Simulation summary

compound; space group; system; theory; remark; closest chromium–oxygen distance, charge state 0 [Å]
YAG (Y3Al5O12); Ia-3d; interstitial Cr; DFT-r2SCAN; this charge state isn't settled; 1.99